HSE06 on r²SCAN+rVV10 geometries run on Ga-doped rocksalt Al0.83Sc0.17N with 50% of the cation sites substituted, stress-free, Ga24Al16Sc8N48 SQS supercell, one configuration (remark: this method missed its lab check) finished: theoretical energy gap (counting any defect levels) = 3.24 eV
HSE06 on r²SCAN+rVV10 geometries run on Y–Ga co-doped polar o-phase ZrO2 (Pca2_1) with Y on 6.25% and Ga on 6.25% of cation sites, compensated by vacancies on 3.12% of O sites, stress-free, one Zr28Y2Ga2O62 SQS, homogeneous ferroelectric reversal, oxygen shifting across the cation planes via the Pbcm phase finished: theoretical energy gap (at the transition state) = 4.74 eV
HSE06 on r²SCAN+rVV10 geometries run on Mg-doped tetragonal (P42/nmc) Hf0.5Zr0.5O2 with Mg on 9.38% of cation sites and compensating vacancies on 4.69% of O sites, stress-free, Zr15Hf14Mg3O61 SQS supercell, one configuration (remark: not checked against measurements) finished: theoretical energy gap (counting any defect levels) = 5.47 eV
DFT-HSE06 run on polar orthorhombic ZrO2 (space group 29) with cation-site Zn at 3.12% and compensating O vacancies on 1.56% of the O sublattice, stress-free, Zr31ZnO63 SQS supercell, one configuration (remark: not checked against measurements) finished: theoretical energy gap (counting any defect levels) = 5.11 eV
r²SCAN+rVV10 run on rock-salt MgO, (111) film at +2% biaxial strain, space group R-3m (remark: not checked against measurements) finished: theoretical energy gap = 5.27 eV
HSE06 on r²SCAN+rVV10 geometries run on MoS2 (4 layers, AbA BcB CaC BcB from bottom to top), anion positions in capital letters, lowest atomic plane first (remark: not checked against measurements) finished: theoretical energy gap = 1.49 eV
DD-PBE0 on r²SCAN+rVV10 geometries run on rutile TiO2 with 2 Ti replaced by Y and 2 O by F in a supercell of 8 formula units, most favorable arrangement found, P1 symmetry, no external stress (remark: not checked against measurements; the rutile cell is partly reconstructed) finished: theoretical energy gap = 4.47 eV
DFT (LDA) run on (111)-oriented SrTiO3/BaTiO3 perovskite superlattice, alternating blocks of 3 and 1 cation layers, unstressed cell, SG P1 (remark: not checked against measurements) finished: theoretical energy gap = 1.91 eV
DFT (LDA) run on rutile TiO2 with 2 Ti replaced by La and 2 O by Cl in a supercell of 8 formula units, most favorable arrangement found, P1 symmetry, no external stress (remark: not checked against measurements; the rutile cell is probably only metastable; the rutile cell is partly reconstructed) finished: theoretical energy gap = 2.59 eV
HSE06 on r²SCAN+rVV10 geometries run on anatase TiO2:La (2 La replacing Ti, 1 O vacancy, 8-formula-unit cell), most favorable arrangement found, P1 symmetry, no external stress (remark: not checked against measurements; the anatase cell is probably only metastable; the anatase cell is partly reconstructed) finished: theoretical energy gap = 4.03 eV
r²SCAN+rVV10 run on TiO2 in the rutile structure with In on 2 of the Ti sites and H on 2 of the interstitial sites in 8 formula units, lowest arrangement found, stress-free, space group Ima2 (remark: not checked against measurements) finished: theoretical energy gap = 2.61 eV
DFT-PBEsol run on polar orthorhombic (Pca21) HfO2 with Eu on 6.25% of the cation sites and compensating vacancies on 1.56% of the O sites, stress-free, one quasi-random Hf30Eu2O63 cell (remark: not checked against measurements; 4f levels left out) finished: theoretical energy gap (counting any defect levels) = 3.39 eV
rev-vdW-DF2 run on stack of MoSe2, MoSe2 and WSe2 (bottom to top) in AbA CaC BcB stacking, site letters run upward, cations lowercase and anions uppercase, layers constrained to equal in-plane lattice constants (remark: not checked against measurements) finished: theoretical energy gap = 1.06 eV
HSE06 on r²SCAN+rVV10 geometries run on polar orthorhombic (Pca21) Hf0.5Zr0.5O2 with Sr on 3.12% of the cation sites and compensating vacancies on 1.56% of the O sites, (111) film at 0% biaxial strain, one quasi-random Zr16Hf15SrO63 cell (remark: not checked against measurements) finished: theoretical energy gap (counting any defect levels) = 5.16 eV
DFT-PBEsol run on TiO2 (rutile phase, 8-f.u. supercell, 7 Ti replaced with Sn), one quasi-random cell, stress-free, space group Immm (remark: not checked against measurements) finished: theoretical energy gap = 1.51 eV
HSE06 on r²SCAN+rVV10 geometries run on zinc blende AlN with Ge on 6.25% of the cation sites and compensating vacancies on 2.08% of the cation sites, stress-free, one quasi-random Al44Ge3N48 cell (remark: this method missed its lab check) finished: theoretical energy gap (counting any defect levels) = 2.86 eV
DFT (LDA) run on 4-layer stack of H-MoTe2 in AbA BaB AcA CaC stacking, anion positions in capital letters, lowest atomic plane first (remark: not checked against measurements) finished: theoretical energy gap = 0.74 eV
HSE06 on r²SCAN+rVV10 geometries run on polar orthorhombic ZrO2 (space group 29) with cation-site Ca at 3.12% and compensating O vacancies on 1.56% of the O sublattice, on a (111) polar-phase template at -1% epitaxial strain, in its own energetically favored orientation, one Zr31CaO63 quasirandom configuration (remark: not checked against measurements) finished: theoretical energy gap (counting any defect levels) = 5.04 eV
HSE06 on r²SCAN+rVV10 geometries run on wurtzite Al0.67Sc0.33N with La on 8.33% of the cation sites, (0001) film at -2% biaxial strain, one quasi-random Al28Sc16La4N48 cell (remark: this method missed its lab check) finished: theoretical energy gap (counting any defect levels) = 3.87 eV
HSE06 on r²SCAN+rVV10 geometries run on ZrO2 with the antipolar Pbca structure, pinned to the (001) surface mesh of the polar phase at -3% biaxial strain, own lowest-energy film orientation (remark: not checked against measurements) finished: theoretical energy gap = 5.44 eV
HSE06 on r²SCAN+rVV10 geometries run on polar orthorhombic (Pca21) HfO2 with Al on 6.25% of the cation sites and Ta on 6.25% of the cation sites, stress-free, one quasi-random Hf28Al2Ta2O64 cell, uniform polarization reversal with oxygen crossing the cation planes, through Pbcm finished: theoretical energy gap (at the transition state) = 5.30 eV
HSE06 on r²SCAN+rVV10 geometries run on ZB GaN containing 8.33% calcium and 8.33% hafnium (cation basis), stress-free, Ga40Ca4Hf4N48 SQS supercell, one configuration (remark: this method missed its lab check) finished: theoretical energy gap (counting any defect levels) = 2.63 eV
DFT-PBEsol run on calcium and hafnium co-doped AlN, rocksalt phase, at 25% and 25% of the cation sites, respectively, stress-free, Al24Ca12Hf12N48 SQS supercell, one configuration (remark: the same calculation in HSE06 missed its lab check) finished: theoretical energy gap (counting any defect levels) = 1.47 eV
HSE06 on r²SCAN+rVV10 geometries run on Ga/Cl co-substituted TiO2 (α-PbO2 type, 8 f.u., 2 Ga replacing Ti and 2 Cl replacing O), most favorable arrangement found, P1 symmetry, no external stress (remark: not checked against measurements; the α-PbO2-type cell is partly reconstructed; the α-PbO2-type cell's phonons weren't tested) finished: theoretical energy gap = 3.93 eV